Simulation summary

bare monoclinic HfO2(001), ordered monolayer of the phosphonic acid C10H6F17O3P (R-PO(OH)2 → RPO3H* + H*, R = 1H,1H,2H,2H-perfluorodecyl, H* on a surface anion), 2.53 molecules per nm², 2 per cell by rev-vdW-DF2 (remark: this kind of calculation missed its lab check; such changes were mostly too negative; protons moved, so the layer isn't quite the equation's product; includes a rearrangement of the surface) → Φ_coated − Φ_uncoated (step in E_vac at zero band bending) -0.65 eV
gas-phase dissociative electron attachment e⁻ + EtCOMe → CH3C(O)CH2⁻ + CH3, parent molecule: 2-butanone by CCSD(T)//ωB97X-D3(BJ) (remark: not checked against measurements) → 0 K thermochemical limit for the reaction 1.85 eV
methylated amorphous SiO2 with 2.8 Si-CH3/nm² and 1.4 OH/nm² (model of SiOCH), reaction Ru(tmm)(CO)3 → Ru(tmm)(CO)2* + CO (Ru(tmm)(CO)3 = tricarbonyl(trimethylenemethane)ruthenium) at a full inhibitor layer of acetic acid (bound by AcOH + OH* → C2H3O2* + H2O; 0.7 per nm²), simulation cell cross-section 1.45 nm² by r2SCAN+rVV10 (remark: not checked against measurements; one patch of a glass that a learned potential made; the slab may have a lower form) → ΔE, separated reactants → adsorbed products 0.94 eV, net reaction energy with reactants and products at infinite separation 1.08 eV
melt-quenched Si3N4 thin film on MnP-type NiSi(010), layer with 49 atoms nm⁻², mean of 2 structures, cell cross-section 114 Å² by r2SCAN + Boltzmann transport (remark: this method missed its lab check on pure metals; a learned potential made the layer) → non-specularity 1 − p of electron scattering (0 if specular) 0.891, (ρ_film − ρ_0)·t/2 for a thick film with two identical surfaces, averaged over current directions 19.33 μΩ cm nm, surface-scattering contribution to the resistivity–thickness product per surface, thick-film limit, current along [100] 14.88 μΩ cm nm, surface-scattering contribution to the resistivity–thickness product per surface, thick-film limit, current along [001] 23.77 μΩ cm nm
anatase-structured TiO2, epitaxial (100) film at +0.5% misfit strain, orthorhombic Imma by PBEsol (remark: not checked against measurements) → lowest non-acoustic phonon frequency at the gamma point (24-atom cell, LO-TO splitting omitted) 66 cm-1, highest zone-centre optical phonon frequency in the 24-atom cell without LO-TO splitting 802 cm-1
amorphous Al2O3 with 7.2 OH/nm², band of the O-H stretch of hydrogen-bonded OH bonded to three Al (one mode per cell), supercell cross-section 1.1 nm² by rev-vdW-DF2 (remark: not checked against measurements; one small patch, and a learned potential made the glass) → IR band intensity per simulation cell (electric field along the surface normal) 2.0 km/mol
neutral complex [Zr(CH3O3S)(OH)3(H2O)2] in water, distorted octahedral, singlet, ligand bound by 1 sulfuryl O; ligand, in any protonation state: methanesulfonate by B3LYP-D4/C-PCM with no outer waters → r(O–H) for the most positive H 0.971 Å, ZPVE 358.1 kJ mol⁻¹, ligancy of Zr 6
Cl adatom on H-terminated Ge(110) (one H per top-layer Ge atom), coverage of 0.74 nm⁻² by r2SCAN+rVV10 (remark: a bond of the surface opens) → surface deformation energy 1.78 eV, adsorbate-surface interaction energy E_int at the adsorbed geometry -3.45 eV, change in nonlocal dispersion energy on adsorption -0.06 eV, ΔZPE_ads 0.03 eV, maximum harmonic frequency of the adsorbate 369 cm-1